r2SCAN+rVV10 gives a film of Pd7Se2(001) on KMgH3(110) (remark: this method failed a lab check: work of separation) a work of separation of 1.88 J/m².

r2SCAN+rVV10 predicts that a film of HfMo2(111) on CaGe2O5(010) (remark: this method failed a lab check: work of separation) has a work of separation of 2.78 J/m².

r2SCAN+rVV10 gives a film of ScAlN2(010) [wurtzite (10-10)] on HfO2(001) [Pbca] a work of separation of 2.29 J/m², a shortest distance across of 2.01 Å and an interface dipole of -2.09 eV.

r2SCAN with HSE06 band edges predicts that NbGe2 on Ga2AsSb(001) (remark: this method failed a lab check: a barrier's change between two contacts on one III–V crystal; this method failed a lab check: a barrier's change between two nitrides or other such compounds on Si or Ge) has an electron barrier of 0.05 eV and a hole barrier of 0.37 eV.

r2SCAN+rVV10 gives Cmmm BiTi8O7(010) on P63/mmc MgMoN2(0001) a shortest distance across of 1.99 Å and an interface dipole of 0.88 eV.

r²SCAN gives amorphous SiO2/largely crystalline HfO2 with a mixed oxide layer of 50% Ce and 50% Y (remark: a learned potential made the glass) a threshold shift of -0.413 V, an added thickness of 2.818 Å and an energy per cation from its crystalline oxide of 0.248 eV.

r2SCAN+rVV10 gives a film of AlInN2(010) [wurtzite (10-10)] on Sr3V2O8(0001) a work of separation of 1.19 J/m², a shortest distance across of 2.21 Å and an interface dipole of 3.24 eV.

HSE06 with r2SCAN's spin-orbit shift gives monolayer ZrS2 stacked on monolayer Mo0.5W0.5Se2 a calculated lower sheet's gap of 1.759 eV and a calculated upper sheet's gap of 1.981 eV.

r2SCAN+rVV10 predicts that a film of TiAlN2(001) [rock salt (100)] on Ti3Al(0001) has a work of separation of 3.26 J/m², a shortest distance across of 2.17 Å and a contact potential of -2.70 eV.

r2SCAN+rVV10 with HSE06 band edges gives ZrSe2(0001) on a cubic GeTe(111) substrate a valence offset (film less substrate) of -0.59 eV and a conduction offset (film less substrate) of -0.02 eV.

r²SCAN gives CaAg on GaSb(001) an interface energy of -1.37 J/m².

HSE06+SOC predicts that the GaAsSb (Sb content 31.25%)–AlAsSb (Sb content 6.25%) heterointerface, pseudomorphic on In0.625Al0.375P(001) has an electron barrier from the first layer into the second of 0.116 eV, a hole barrier from the first layer into the second of 0.834 eV, a calculated first layer's gap of 0.862 eV and a calculated second layer's gap of 1.813 eV.

a dielectric-dependent hybrid+SOC gives PbHf0.75Sn0.25O3/PbZr0.5Hf0.5O3 on BaZrO3(001) a hole barrier from the first layer into the second of -0.129 eV, a calculated first layer's gap of 3.086 eV and a calculated second layer's gap of 2.946 eV.

r2SCAN+rVV10 predicts that a film of LaScO3(100) on Bi2MoO6(100) has a work of separation of 1.62 J/m², a shortest distance across of 2.02 Å and an interface dipole of -0.89 eV.

r2SCAN+rVV10 with HSE06 band edges predicts that PtCoO2(0001)/Ba3V2O8(0001) (remark: this method failed a lab check: a barrier's change between two metals on one substrate) has an electron barrier of 0.39 eV and a hole barrier of 4.96 eV.

r2SCAN+rVV10 with HSE06 band edges gives Nb5Se4(100)/SiC2N4(100) (remark: this method failed a lab check: a barrier's change between two metals on one substrate) an electron barrier of 2.49 eV and a hole barrier of 3.08 eV.

r2SCAN+rVV10 with HSE06 band edges predicts that BeS(110) on a ZnCN2(110) substrate has a valence offset (film less substrate) of 0.61 eV and a conduction offset (film less substrate) of -0.23 eV.

r²SCAN gives ScAl3 on InGaAs2(001) an interface energy of 0.38 J/m².

r2SCAN+rVV10 with HSE06 band edges gives Bi2Al4O9(100) on a Ca3PN(110) substrate a valence offset (film less substrate) of -3.10 eV and a conduction offset (film less substrate) of -0.86 eV.

r2SCAN+rVV10 with HSE06 band edges gives single-layer GaSe in contact with Ag(111) (remark: this method failed a lab check: a barrier's change between two contacts, against spectra) an electron barrier of 0.596 eV and a hole barrier of 2.392 eV.

r2SCAN+rVV10 predicts that a film of TiAl(101) on CaZnF4(112) has a shortest distance across of 1.97 Å and an interface dipole of 0.49 eV.

r2SCAN+rVV10 predicts that Cmcm CaAg(001) on F-43m AlAs(110) (remark: this method failed a lab check: work of separation) has a work of separation of 1.44 J/m².

r2SCAN with HSE06 band edges predicts that Au on amorphous HfO2 (remark: a learned potential made the glass; doubtful) has a hole barrier of 2.948 eV.

r²SCAN gives crystalline Re3Cr/Al2O3, with 7 interfacial O atoms per nm² (remark: a learned potential made the glass) a work function of the parted electrode of 5.625 eV and a unrelaxed work of separation of 1.584 J/m².

r2SCAN+rVV10 gives a film of BiPO4(10-10) on MgWO4(11-1) a shortest distance across of 2.01 Å.

r2SCAN+rVV10 with HSE06 band edges predicts that Fm-3m Rb2PtCl6(110) on R-3m KNdTe2(10-14) (remark: 4f levels left out) has a valence offset (film less substrate) of -2.86 eV and a conduction offset (film less substrate) of -1.44 eV.

r²SCAN gives S_As at the Ag(110)/GaAs(110) interface (2D concentration of 2.2×10¹⁴ atoms per cm²) (remark: a lone dopant may differ; an idealized interface; this method failed its lab check on Si and Ge) an electron barrier of 0.56 eV and a hole barrier of 0.40 eV.

r2SCAN+rVV10 gives a film of LaInO3(100) on Co3O4(110) a work of separation of 2.78 J/m², a shortest distance across of 1.85 Å and an interface dipole of -1.29 eV.

r²SCAN gives LuSi on Si(111) an interface energy of 0.97 J/m².

r2SCAN+rVV10 predicts that a film of YScO3(100) on PbSe(110) has a work of separation of 0.77 J/m², a shortest distance across of 2.37 Å and an interface dipole of -0.14 eV.

r²SCAN gives ZrSi2 on InP(001) an interface energy of -0.11 J/m².

r2SCAN+rVV10 with HSE06 band edges predicts that MgTe2O5(001) on a CaCN2(01-12) substrate has a valence offset (film less substrate) of 0.14 eV and a conduction offset (film less substrate) of -1.44 eV.